Simulation summary

orthorhombic In5N2Sb3 (space group Imm2, no. 44) was studied in PET-OMAD-S (machine-learned potential), where its Hill shear modulus equals 21.24 GPa, its Hill-averaged Young's modulus equals 57.12 GPa, its Voigt-Reuss-Hill Poisson ratio ν_VRH equals 0.345, its longitudinal wave velocity of the polycrystalline aggregate equals 3.750 km/s, its speed of sound (shear waves, polycrystal) equals 1.825 km/s and its elastic Debye temperature θD equals 208.2 K. Ba2CoKN (space group P4/mmm) was studied in DFT-PBEsol, where its DOS within ~0.2 eV of EF equals 0.722 states/eV per atom, its elastic stiffness c11 equals 58.89 GPa, its elastic stiffness c12 equals 8.28 GPa, its elastic stiffness c13 equals 17.70 GPa, its elastic stiffness c33 equals 169.5 GPa and its elastic stiffness c44 equals 17.65 GPa.